Calculated properties

Task: estimate the rev-vdW-DF2 result for the reaction Mo((CH3)3CN)(NH3)* → Mo((CH3)3CNH)(NH2)* on Mo/N-terminated β-Mo2N(001) (remark: this method missed its lab check).
Answer: activation energy from the adsorbed reactant 1.28 eV